Computed values

compound & symmetry & functional & remark & mixing enthalpy with respect to Cm Cd2SSe and Cm Cd2TeSe [meV/atom] \\
\hline
Cd4TeSSe2 & Cm, #8 & PBE+D3(BJ) & doubtful: it includes the strain energy of another functional's geometry & 11.89 \\